With r2SCAN+rVV10, we obtain for graphene (free-standing) with a divacancy whose 4 rim atoms are N instead of C, plus one F atom (at the transition state for permeation) an ω$_{max}$ of the guest (harmonic, fixed sheet) of 758 cm⁻¹, a harmonic vib. freq. of the guest (2nd highest, frozen host) of 430 cm⁻¹ and a 3rd highest harmonic frequency of the guest with the sheet frozen, imaginary given as negative of -161 cm⁻¹.